Computed values

crystal; space group; functional; remark; direction-averaged hole mass mh (harmonic mean) [mₑ]
NbVTl6O8; #38; GGA-PBE; doubtful; 1.904